Simulation summary

Crystal  Space group  Case  Functional  Result
tetragonal Ba2Cu2O2S2Zn  I4/mmm  -  DFT (PBEsol)  c33 102.4 GPa; c44 48.66 GPa; ν (Hill average) 0.272; polycrystalline P-wave velocity 4.834 km/s; aggregate shear-wave velocity V_S 2.705 km/s; Debye temperature from elastic constants 350.4 K
monoclinic Ba2OPSbZn2  Cm  in the unit cell of Ba2Zn2PAsO  SCAN  theoretical bandgap energy 0.50 eV